incorporated water (one molecule, as H2O or two hydroxyls) in low-density InGaZnO4 glass (ρ = 4.75 g·cm⁻³) (at a site beside a void where it rests at charge 0 as two hydroxyls, with O bonded to In at 2.08 Å, In at 2.10 Å, and O bonded to In at 2.03 Å, Fermi level at the conduction band minimum, against water vapour) was studied in HISS (remark: a learned potential made the glass; not checked against measurements, and a related check on crystals missed; without dispersion; one site in one model), where its formation energy of the defect in the 0 charge state equals -1.85 eV.